Computed values

| compound | space group | theory | remark | electron band mass [m0] |
|---|---|---|---|---|
| BaSr₃SeTe₃ | Amm2 | hybrid DFT (HSE06) | doubtful | 0.36 |